Se$_3$SrZr [Pnma, #62]
functional: r2SCAN+rVV10
formation energy: -1.90 eV/atom

AuGa$_5$Te$_8$ [P-42m, #111]
functional: r2SCAN+rVV10
formation energy: -0.34 eV/atom

trigonal AlLiCs$_2$Cl$_6$ [P-3m1]
functional: r2SCAN+rVV10
formation energy: -2.20 eV/atom

B$_6$Cr$_2$SiV$_2$(0 8 1) surface [Cmmm, #65], no spin
functional: r2SCAN
work function: 4.65 eV

CScSiTc$_2$ [Cmcm, #63]
functional: r2SCAN
calculated band gap: 0.00 eV

Sn2TeSe [P21/c]
functional: r2SCAN+rVV10
shear modulus: 16 GPa
Young's modulus: 41 GPa

BRu$_2$ [P4$_2$/mnm, #136]
functional: HSE06
largest atomic moment: 1.29 μB
magnetisation: 0.94 T

NdS$_2$Tl [R-3m, #166]
functional: r2SCAN+rVV10
remark: 4f levels left out
calculated band gap: 1.77 eV